Calculated properties

- NpY₃Tl₄Se₈ (space group R-3m): r2SCAN+rVV10 electron density-of-states effective mass 1.6 mₑ, electron effective density of states (Nc) at 300 K 5.2e+19 cm⁻³, energy difference from the first conduction band to the next with the same spin 0.00 eV, energy of the opposite-spin conduction band minimum above the CBM 0.07 eV, hole mass 1.3 mₑ, hole density-of-states effective mass 1.6 mₑ
- Ru₂CoZr₃ (space group P4/mmm): DFT (r2SCAN) average imaginary part of the interband relative permittivity (800–2500 nm) 26